| compound | space group | theory | result |
|---|---|---|---|
| monoclinic O1 Se2 Ti2 | P2_1/m | r2SCAN+rVV10 | ρ 4.95 g/cm3; formation energy with respect to competing phases 85 meV per atom; atomisation energy per atom 5.53 eV atom⁻¹; Fermi-level density of states 0.18 per eV per atom |
| Ag2HfVO5 | R-3 | r2SCAN+U | net magnetization 0.00 Bohr magnetons per atom |
| orthorhombic Be3 Li4 O5 | Imm2 | r2SCAN meta-GGA | formation energy from the elements -2.44 eV atom⁻¹ |
| orthorhombic Cs2 F5 La1 | Pnma | PBE0 | theoretical minimum direct band gap 8.65 eV; ρ 4.10 g/cm3; formation energy with respect to competing phases 39 meV per atom |
| orthorhombic Be1 Co5 Mn2 | Amm2 | r2SCAN meta-GGA | formation energy from the elements -0.09 eV atom⁻¹ |
| CrV2O5 | Cc | r2SCAN+U | theoretical electronic band gap 0.58 eV |
| Mg3SeS2 | Cc | HSE06 hybrid DFT | theoretical minimum direct band gap 4.08 eV |
| orthorhombic B1 C2 Ta3 | Cmcm | r2SCAN, quasi-harmonic to first order | average linear CTE at 300 K (r2SCAN) 5.0 10⁻⁶/K; average linear thermal expansion coefficient from 300 to 1000 K calculated with r2SCAN 6.0 10⁻⁶/K; average Grüneisen parameter at 300 K (r2SCAN) 1.70; thermal pressure coefficient αK_T at 300 K calculated with r²SCAN 4.61 MPa/K |